Computed values

formula & symmetry & functional & formation energy per atom [eV/atom] \\
\hline
C6H4BaN2O5 & P-1 & r²SCAN+rVV10 & -0.68 \\
orthorhombic LaRhZn & Pnma & r2SCAN & -0.70 \\
monoclinic Ca$_{2}$CeZrN$_{4}$ & P2/m & r2SCAN & -1.62 \\
cubic Y$_{2}$AuIn & Fm-3m & r2SCAN & -0.73 \\